Ruddlesden–Popper Ba3Sn2O7 was studied in HSE06, where its computed largest energy gap near the Fermi level equals 3.609 eV and its computed gap between the highest occupied and lowest unoccupied levels equals 3.609 eV.
F substituting for O in Zr3NbO [R-3m] (1 in 7) was studied in PBEsol, where its DOS within ~0.4 eV of EF equals 0.905 states/eV per atom.